r²SCAN gives a substitutional Au impurity at the Al site (Au_Al) in luzonite Ga3AlAs4 in P-43m (chemically ordered alloy) (remark: this charge state isn't settled) a Bader charge of the Au atom (defect charge 0) of -0.24 e.